First-principles data

Task: estimate the PBE0-D3(BJ) on r²SCAN+rVV10 geometries result for one H2 molecule in Y2O3 with an amorphous structure (at one cell's bottleneck, in a ring of 4 Y and 4 O atoms, centred 1.95 Å from the nearest atom of the undisturbed glass, closest contact H to O 1.77 Å) (remark: not checked against measurements; a learned potential made the glass; for the intact gas, which may also react with the glass).
Answer: permeation activation energy E_P (maximum along the most favorable pathway through the glass, measured from the free gas) 0.54 eV and overall diffusion barrier along the optimal minimum-energy path (MEP) through the glass, referenced to the lowest-energy site 0.56 eV

Task: estimate the r²SCAN on r²SCAN+rVV10 geometries result for one triplet O2 molecule in MgSiO3 with an amorphous structure (at one cell's bottleneck, in a ring of 2 Mg, 4 Si and 6 O atoms, centred 1.97 Å from the nearest atom of the undisturbed glass, closest contact O to O 2.25 Å) (remark: not checked against measurements; a learned potential made the glass; bonds of the glass change; the search can miss sites where the gas takes an electron or reacts; a lower path may be missing).
Answer: permeation activation energy E_P (maximum along the most favorable pathway through the glass, measured from the free gas) 2.91 eV and overall diffusion barrier along the optimal minimum-energy path (MEP) through the glass, referenced to the lowest-energy site 2.34 eV